{"formula": "the reaction BH3* → BH2* + H* on Rh(211) precovered with 1.7 hfac per nm²", "case": "1.78 nm² cell, hfac: hexafluoroacetylacetonate", "xc": "r2SCAN+rVV10//rev-vdW-DF2", "remark": "the same calculation in rev-vdW-DF2 missed its lab check on clean surfaces' barriers; the layer has a lower arrangement that the search missed; the search may have missed a lower arrangement of the layer; the slab's lower magnetic state isn't used; the clean surface's cell may differ in width", "ΔETS relative to the clean surface (gas-phase reference for both) [eV]": 0.13}
{"formula": "Te-substituted InN (P63mc, N-site dopant fraction 1.39%, dopant density 4.5×10²⁰ cm⁻³)", "case": "neutral dopants on a regular lattice, r2SCAN cell of the dopant-free crystal, SOC off", "xc": "TASK on r2SCAN geometries", "remark": "the same calculation in HSE06 missed its lab check", "calculated change in Eg with doping (host-like valence edge to host-like conduction edge) [eV]": -0.011}
{"formula": "the gas-phase dissociation TeH(hmds)⁺ → Te(hmds)⁺ + H", "case": "hmds: bis(trimethylsilyl)amido", "xc": "ωB97M-V//ωB97X-D3(BJ)", "remark": "not checked against measurements", "reaction energy for dissociation at 0 K [eV]": 2.53}
{"formula": "surface reaction H2O* + Cl* → HCl* + OH* on an Al/Cu-terminated η2-CuAl(001) slab in the b < c < a axis setting", "xc": "harmonic transition-state theory on optB88-vdW//rev-vdW-DF2", "remark": "the same calculation in rev-vdW-DF2 missed its lab check on barriers; a lower minimum lies just before the saddle", "log10 k_fwd (s⁻¹ per site, unit coverages) at 200 °C": 5.0, "log10 k_fwd (s⁻¹ per site, unit coverages) at 300 °C": 6.6, "log10 k_fwd (s⁻¹ per site, unit coverages) at 400 °C": 7.8}
{"formula": "m-HfO2", "case": "pair made of strontium on the hafnium site and silicon on the hafnium site (Sr(Hf)–Si(Hf)), net charge -2 e", "xc": "DFT (r2SCAN)", "remark": "such values missed their lab check, which had only other elements", "initial-state Hf 4f core-level binding energy shift relative to the pristine crystal for an atom 3.8 Å from the defect center [eV]": -0.85, "initial-state Hf 4f core-level binding energy shift relative to the pristine crystal for an atom 4.5 Å from the defect center [eV]": -0.37}
{"formula": "amorphous ternary oxide containing indium and zinc in a mole ratio of 1 to 3", "case": "O atom (bonded to 1 In and 3 Zn; to 1 In and 2 Zn without the defect; 3.98 Å from the defect) at interstitial H (charge -1; as a hydroxyl; nearest metals Zn at 2.3 Å, Zn at 2.4 Å, Zn at 2.5 Å, Zn at 2.5 Å and Zn at 2.5 Å)", "xc": "DFT (r2SCAN)", "remark": "not checked against measurements; a learned potential made the glass; it may ionize in a larger cell; metals trap two of the electrons, and in HSE06 such forms are almost never as stable as charge +1; without the cell's charged background, about 0.2 eV higher per unit of positive charge; with the core hole its sign may differ", "initial-state chemical shift of the O 1s binding energy from its mean in the defect-free film [eV]": -0.26, "change in the atom's initial-state O 1s binding energy on introducing the defect [eV]": 0.07}
{"formula": "Mo2C", "sg": "No. 60", "case": "gold on the carbon site (Au(C)), element-rich limits at μi = μi(pure element) or where a vacancy formation energy reaches zero, other compounds neglected", "xc": "DFT (r2SCAN)", "remark": "not checked against measurements", "heat of solution of bulk gold at the Mo-rich limit [eV]": 6.26, "heat of solution of bulk gold at the C-rich limit [eV]": 6.77}
{"formula": "5-atom Ti cluster on the Ag(111) surface", "case": "lowest-energy structure found, unreacted with the surface", "xc": "RPBE", "remark": "the same calculation in r2SCAN+rVV10 missed its lab check", "energy per atom to break the cluster up completely into isolated adatoms on the surface [eV]": 1.24, "E_(N−1) + E1 − EN (adsorbed clusters and isolated adatom) [eV]": 1.83, "energy per atom relative to the bulk metal [eV]": 1.43, "binding energy per atom relative to free atoms (positive = bound) [eV]": 3.39, "reaction energy for dissociation into adsorbed fragments of 3 and 2 atoms [eV]": 1.90}
{"formula": "dissociation of adsorbed NbCl5 into adsorbed NbCl4 and Cl on the Nb-covered, Si-terminated NbSi2(10-12) surface (16.9 Nb nm⁻²)", "case": "supercell area of 1.53 nm²", "xc": "harmonic transition-state theory on RPBE//rev-vdW-DF2", "remark": "the surface itself rearranges; counts from the reactant's rearranged layer; the top may be too high, as its layer is in a higher form than the reactant's; the layer is metastable; only an estimate, as no saddle converged; may be too fast, as any rise to the separated fragments isn't counted", "log10 of the reactive uptake coefficient per gas-surface collision at T = 300 °C": 0.0}
{"formula": "cubic diamond (C)", "case": "substitutional selenium atom (Se(C)), μ_tot(q = +2) = 0 μB, μ_tot(q = +1) = 1 μB", "xc": "HISS", "remark": "such values missed their lab check", "vertical emission energy for radiative electron capture at charge state +2 [eV]": 2.04, "Franck-Condon photoionization energy for electron release from charge +1 [eV]": 3.31, "vertical emission energy for radiative hole capture at charge state +1 [eV]": 2.71, "vertical absorption energy for exciting a valence band electron to the defect at charge +2 [eV]": 3.98}
{"formula": "monoclinic ZrO2", "sg": "P21/c", "case": "Ir on Zr's site, charge +1, spin 1, about C1 symmetry, nucleus: Zr with 7 O at 2.02 to 2.37 Å, 3.43 Å from the atom with the most spin", "xc": "r2SCAN on HSE06 geometries", "remark": "hardly checked against measurements for such a metal; the ground state is unsure; the isotropic part is numerically unsure by about 3 MHz; the isotropic part lacks core polarization; in a test radical the isotropic part was over 25% off the all-electron value", "isotropic hyperfine parameter a for zirconium-91 [MHz]": -4.92}
{"formula": "TiN(100) surface without adsorbates", "case": "reaction NH3 → NH2* + H* (dissociative adsorption), 1.16 nm² supercell", "xc": "r2SCAN+rVV10", "remark": "this method missed its lab check on barriers; its electronic state is in doubt", "Ea (relative to the adsorbed state) [eV]": 1.04, "transition state energy with respect to the isolated reactants [eV]": 0.11, "activation energy of the reverse reaction [eV]": 0.08}
{"formula": "gaseous Au(PF3)", "case": "name: (trifluorophosphine)gold", "xc": "G0W0@ωB97X-D3(BJ)//ωB97X-D3(BJ)", "remark": "not checked against measurements", "binding energy of occupied level 7 counted down from the HOMO, degenerate levels counted once [eV]": 14.8, "binding energy of occupied level 8 counted down from the HOMO, degenerate levels counted once [eV]": 15.2, "binding energy of occupied level 9 counted down from the HOMO, degenerate levels counted once [eV]": 16.6, "binding energy of occupied level 10 counted down from the HOMO, degenerate levels counted once [eV]": 17.0, "binding energy of occupied level 11 counted down from the HOMO, degenerate levels counted once [eV]": 18.1, "binding energy of occupied level 12 counted down from the HOMO, degenerate levels counted once [eV]": 19.4}
{"formula": "amorphous ternary oxide containing gallium and zinc in a mole ratio of 1 to 1", "case": "H atom (neighbours Zn at 1.55 Å (which has 3 O), Zn at 2.20 Å (4 O); nearest O at 2.52 and 2.54 Å) at interstitial H (charge -1; as H on metal; nearest metals Zn at 1.6 Å, Zn at 2.2 Å, Zn at 2.4 Å, Zn at 2.8 Å and Ga at 2.8 Å)", "xc": "LAK on r2SCAN geometries", "remark": "such values missed their lab check, which had only other elements; a learned potential made the glass; usually not the lowest form at this charge; includes a lasting rearrangement of the glass", "²H quadrupole coupling constant C_Q [MHz]": 0.075, "ηQ": 0.03}
{"formula": "ZrB2", "sg": "No. 191", "case": "indium on the zirconium site (In(Zr)), element-rich limits at μi = μi(pure element) or where a vacancy formation energy reaches zero, other compounds neglected", "xc": "DFT (r2SCAN)", "remark": "not checked against measurements; may not be converged with the cell's size", "heat of solution of bulk indium at the Zr-rich limit [eV]": 5.68, "heat of solution of bulk indium at the B-rich limit [eV]": 2.48}
{"formula": "amorphous ternary oxide containing indium and zinc in a mole ratio of 1 to 1", "case": "O atom (bonded to 1 In and 2 Zn at 1.86 to 2.07 Å), pristine structure from quench run 7", "xc": "r2SCAN with semicore states", "remark": "such values missed their lab check; a learned potential made the glass", "C_Q(¹⁷O) [MHz]": 5.15}